| Crystal | Case | Theory | Remark | Result |
|---|---|---|---|---|
| pristine TiN(100) | (1,3-cyclohexadiene)(p-cymene)ruthenium adsorbed on a full inhibitor layer of butanethiol (bound by BuSH → C4H9S* + ½ H2; 5.6 per nm²), cell footprint 1.78 nm² | r2SCAN+rVV10 | not checked against measurements; its electronic state is in doubt; the reference layer relaxed to a lower form | molecular adsorption energy (negative if bound) -0.54 eV |
| clean (0001) facet of Ru | reaction Si(OH)(OtBu)3 → C12H27O4Si* + H* (by O-H scission; Si(OH)(OtBu)3 = tris(tert-butoxy)(hydroxy)silane) at a full inhibitor layer of (dimethylamino)trimethylsilane (bound by SiMe3(NMe2) → SiC5H14N* + ½ H2; 1.9 per nm²), less one molecule per cell,, cell footprint 1.57 nm² | r2SCAN+rVV10 | an unconfirmed saddle | Bader charge of the reacting O atom at the transition state -1.41 e; Bader charge of the reacting H atom at the transition state 0.15 e |
| clean (110) facet of Cu | reaction [C6H6N]* + MoCl5 → Cl* + [C6H6N]MoCl4* at a full inhibitor layer of aniline (bound by aniline → C6H6N* + ½ H2; 3.7 per nm²), cell footprint 1.08 nm² | optB88-vdW//r2SCAN+rVV10 | not checked against measurements; a lower path may exist; an unconfirmed saddle; the adsorbed precursor is ionized, so this holds only at about one per cell | activation barrier (from the adsorbed state) 0.98 eV |
| amorphous HfO2 with 6.7 OH per nm² | reaction O-H* + HfCp(NMe2)3 → O-Hf(C5H5)(NMe2)2* + HNMe2 (HfCp(NMe2)3 = (cyclopentadienyl)tris(dimethylamido)hafnium) at a full inhibitor layer of 1-hexyne (bound by BuCCH + OH* → C6H9* + H2O; 5.0 per nm²), less one molecule per cell,, 1.19 nm² cell | r2SCAN+rVV10 | not checked against measurements; from a constrained structure, not a true saddle; one patch of a glass that a learned potential made | transition-state energy (relative to the separated reactants) 2.64 eV; activation barrier (from the adsorbed state) 3.51 eV; shift of the transition-state energy by the inhibitor (inhibited less uninhibited surface, each at its best site) 4.37 eV |
| methylated amorphous SiO2 with 2.8 Si-CH3/nm² and 1.4 OH/nm² (model of SiOCH) | reaction O-H* + Ru(EtCp)2 → O-Ru(EtCp)* + EtCpH (Ru(EtCp)2 = bis(ethylcyclopentadienyl)ruthenium) at a full inhibitor layer of (3-aminopropyl)triethoxysilane (bound by APTES + H* → SiC7H18NO2* + C2H6O; 0.7 per nm²), surface cell area 1.45 nm², p = 10 Pa | transition-state theory on HSE06-D3(BJ)//r2SCAN+rVV10 | not checked against measurements; one patch of a glass that a learned potential made; the slab may have a lower form; with estimated vibrations | log10 of the net rate per site in s⁻¹, ignoring competing reactions (150 °C) -26.4; log10 of the net rate per site in s⁻¹, ignoring competing reactions (250 °C) -20.7; log10 of the net rate per site in s⁻¹, ignoring competing reactions (350 °C) -17.2 |
| dimerized Si(100)-(2×1) surface saturated with one Cl atom per dimer atom | Si3H8 adsorbed, surface cell area 1.18 nm², p = 10 Pa | transition-state theory on ωB97M-V//r2SCAN+rVV10 | not checked against measurements | log10 of the equilibrium fractional coverage by the intact molecule, ignoring reactions (250 °C) -9.2 |
| amorphous Al2O3 with 7.2 OH per nm² | Mo(CO)6 adsorbed on a full inhibitor layer of octylphosphonic acid (bound by OctPO3H2 → OctPO3H2*; 4.5 per nm²), 1.11 nm² cell, gas at 10 Pa | transition-state theory on r2SCAN+rVV10 | not checked against measurements; one patch of a glass that a learned potential made; the reference layer relaxed to a lower form; the slab has a lower form; with estimated vibrations | log10 of the equilibrium fractional coverage by the intact molecule, ignoring reactions (250 °C) -8.3 |
| clean (110) facet of W | reaction TaCl5 → TaCl4* + Cl* at a full inhibitor layer of butanethiol (bound by BuSH → C4H9S* + ½ H2; 6.1 per nm²), surface cell area 1.48 nm², p = 10 Pa | transition-state theory on optB88-vdW//r2SCAN+rVV10 | not checked against measurements; a higher saddle may lie on the way; an unconfirmed saddle; the inhibitors move aside, over an unknown barrier; the product can fall back, so it assumes a further step that takes 1 s; with estimated vibrations | log10 of the net rate per site in s⁻¹, ignoring competing reactions (250 °C) -34.9; log10 of the net rate per site in s⁻¹, ignoring competing reactions (400 °C) -30.3; log10 of the net rate per site in s⁻¹, ignoring competing reactions (550 °C) -27.3 |
| clean (110) facet of Mo | reaction CoCp(CO)2 → C7H4CoO2* + H* (by C-H scission; CoCp(CO)2 = dicarbonyl(cyclopentadienyl)cobalt), cell footprint 1.12 nm² | r2SCAN+rVV10 | this method missed its lab check on barriers; a structure isn't fully relaxed; the adsorbed molecule has a nearly broken bond | activation barrier (from the adsorbed state) 0.77 eV |
| bare TaN(100), cubic phase, distorted | reaction aniline → NHPh* + H* (by N-H scission, with the H going to the surface's N), cell footprint 1.54 nm² | optB88-vdW//r2SCAN+rVV10 | not checked against measurements; a structure isn't fully relaxed; its electronic state is in doubt; the ideal slab's distortion is peculiar to this cell | reaction energy (from the separated reactants to the adsorbed products, with the surface annealed) -1.77 eV |
| β-Mo2N-type W2N(001), tetragonal, bare | inhibitor layer of (dimethylamino)trimethylsilane (bound by SiMe3(NMe2) → SiC5H14N* + ½ H2), grafting density 0.7 molecules/nm², 1.46 nm² simulation cell | r2SCAN+rVV10 | the slab has a lower form | mean length of the C-W bonds to the surface 2.20 Å; mean length of the N-W bonds to the surface 2.36 Å; mean Bader charge of a molecule's largest adsorbed fragment -0.55 e; change in the cell's dipole moment from the uninhibited surface (positive if its positive end points outward) 0.61 e Å |
| amorphous MoO3 with 4.1 OH per nm² (a model of molybdenum's native oxide) | reaction C2H3O2* + H2O → AcOH + OH* at a full inhibitor layer of acetic acid (bound by AcOH + OH* → C2H3O2* + H2O; 4.1 per nm²), 1.46 nm² cell | optB88-vdW//r2SCAN+rVV10 | r2SCAN+rVV10 missed its lab check on layers' densities and losses; one patch of a glass that a learned potential made | reaction energy (from the separated reactants to the separated products) -0.26 eV |
| OH-covered Cu2O(100) (5.6 bridging OH per nm²), a model for native Cu oxide | reaction O-H* + hexyne → O-(hexyne·H)* (with one of the surface's O pulled off it and onto the C; hexyne = 3-hexyne), surface cell area 1.43 nm², p = 10 Pa | transition-state theory on r2SCAN+rVV10 | this method missed its lab check on sticking probabilities; a lower path may exist | Arrhenius activation energy of the reaction from the adsorbed state (250 °C) 1.19 eV; log10 of the prefactor of the reaction from the adsorbed state in s⁻¹ (250 °C) 11.3; log10 of the rate constant of the reaction from the adsorbed state in s⁻¹ (250 °C) -0.2; log10 of the reverse rate constant in s⁻¹ (250 °C) -6.1; log10 of the reaction probability per collision (250 °C) -10.3 |
| amorphous WO3 with 4.1 OH/nm² (model of the native oxide on W) | MoO2Cl2 adsorbed on a full inhibitor layer of trimethoxy(propyl)silane (bound by Si(nPr)(OMe)3 + H* → SiC5H13O2* + CH4O; 2.0 per nm²), less one molecule per cell,, cell footprint 1.46 nm² | transition-state theory on rev-vdW-DF2//r2SCAN+rVV10 | not checked against measurements; one patch of a glass that a learned potential made; with estimated vibrations | Arrhenius activation energy of molecular desorption (400 °C) 0.69 eV; log10 of the rate constant of molecular desorption in s⁻¹ (250 °C) 11.2; log10 of the rate constant of molecular desorption in s⁻¹ (400 °C) 12.7 |
| a-Si3N4 with 4.3 NH2/nm² and 4.3 NH/nm² | HfCl4 adsorbed on a full inhibitor layer of phenol (bound by phenol → C6H5O* + H*; 1.7 per nm²), cell footprint 1.16 nm² | r2SCAN+rVV10 | one patch of a glass that a learned potential made; the slab has a lower form | shortest distance from the molecule's Cl to the surface's H 2.18 Å; shortest distance from the molecule's Hf to the surface's N 2.34 Å; height of the precursor's Hf above the undisturbed layer's top heavy atom -2.1 Å; net Bader charge of the adsorbed molecule -0.14 e |
| bare Pt(111) | tetrakis(dimethylamido)hafnium adsorbed on a full inhibitor layer of acetic acid (bound by AcOH → C2H3O2* + ½ H2; 7.2 per nm²), less one molecule per cell,, 1.67 nm² cell, gas at 10 Pa | transition-state theory on rev-vdW-DF2//r2SCAN+rVV10 | not checked against measurements; the inhibitors move aside, over an unknown barrier; with estimated vibrations | log10 of the equilibrium fractional coverage by the intact molecule, ignoring reactions (250 °C) -7.9 |
| hydroxylated m-ZrO2(-111) with 4.5 × 10¹⁴ bridging OH/cm² | tetrakis(dimethylamido)zirconium adsorbed on a full inhibitor layer of aniline (bound by aniline + OH* → C6H6N* + H2O; 2.3 per nm²), less one molecule per cell,, surface cell area 1.33 nm², p = 10 Pa | transition-state theory on ωB97M-V//r2SCAN+rVV10 | not checked against measurements; with estimated vibrations | log10 of the equilibrium fractional coverage by the intact molecule, ignoring reactions (250 °C) 0.0 |